rhombohedral ZrTi<sub>4</sub>N<sub>5</sub> (R-3m), (10-10) in-plane biaxial strain of -0.8% by PBE => average volume per atom 10 Å³/atom
rhombohedral Rb<sub>2</sub>SeCl<sub>3</sub>I<sub>3</sub> (R3m), under 4 GPa by PBEsol => directionally averaged hole effective mass (harmonic mean) 0.688 m_0
tetragonal TiO<sub>2</sub> (titania) (P4<sub>2</sub>/nmc), fixed HfO<sub>2</sub> cell by MS2 => calculated band gap E<sub>g</sub> 2.2 eV [experimental value: TiO2 (TiO2(B)): band gap = 3.0 eV (n-type)]
monoclinic Zn<sub>2</sub>Ge<sub>2</sub>AsP<sub>3</sub> (C2), under 3 GPa by r2SCAN => longest As–neighbour distance in the first coordination sphere 2.414 Å, relative change in volume ΔV/V<sub>0</sub> -3.374 %
orthorhombic Ta<sub>3</sub>NbC<sub>4</sub> (Pmm2), uniaxial strain ε = +0.5% along [001] by PBE => near-Fermi-level density of states (DOS, window half-width ≈ 0.2 eV) 0.849 states/eV per atom, strain energy E<sub>s</sub> 0.375 meV per atom, σ (uniaxial, tension positive) 2.160 GPa
Cs₃AuTe (P6₃/mmc), under 1 GPa by PET-OMat-S (machine-learned potential) => average volume per atom 57 Å³/atom
As<sub>4</sub>P<sub>3</sub>Br<sub>3</sub>, freestanding sheet, -1.2% uniaxial strain along the shortest lattice vector by HSE06@PBE (remark: doubtful) => CBM depth below vacuum 4.2 eV
cubic GeBr<sub>4</sub> (germanium(IV) bromide) (P-43m), (001) in-plane biaxial strain of +1.5% by HSE06@PBE => calculated band gap E<sub>g</sub> 3.6 eV
orthorhombic Al<sub>4</sub>P<sub>2</sub>AsSb (Pmm2), uniaxial strain ε = +1.5% along [001] by SevenNet-0 (machine-learned potential) => average volume per atom 23 Å³/atom
GeSi2O6 (C222) by PBE => calculated band gap E<sub>g</sub> 4.6 eV
tetragonal RhNiAl<sub>2</sub> (P4/mmm) by PBE => elastic-constant Debye temperature T<sub>D</sub> 475.6 K
rock salt yttrium monosulfide (Fm-3m) by PBEsol => K<sub>0</sub> 104 GPa [experimental value: bulk modulus = 93 GPa]